Calculated properties

DD-PBE0 on HSE06 geometries run on monoclinic hafnium oxide [#14], Li–In complex (Li_i–In_Hf), charge +1, spin 1/2, about C1 symmetry, nucleus: O with 2 Hf at 2.06 to 2.13 Å, 1 Li at 2.13 Å and 1 In at 2.15 Å, 4.95 Å from the atom with the most spin (remark: the sign means little, as η is near 1) finished: ¹⁷O nuclear quadrupole coupling e²Qq/h = -2.32 MHz